α-cristobalite SiO2(101) with 4.9 single silanols per nm², etch step (*O)2SiF2 + HCl(g) + NH3(g) → (*O)SiClF2 + *OH + NH3(g) (HCl breaking the Si-O back bond, with NH3 as the proton's relay; once the site has reacted with 1 HF), 1.63 nm² cell / RPBE//r2SCAN+rVV10 (remark: not checked against measurements; a proton is already shared or passed in the adsorbed state) / total adsorption energy of the two co-adsorbed reactants (negative for exothermic adsorption): -1.00 eV